DFT results

With r²SCAN, we obtain for Ba2Sr2HfTiS8 (space group Amm2) (remark: doubtful) a harmonic mean of the directional hole effective masses of 0.903 m_e.
Calculations on Mg2Zn3S4Te (space group R3m) with r²SCAN yield a harmonic mean of the directional hole effective masses of 0.425 m_e.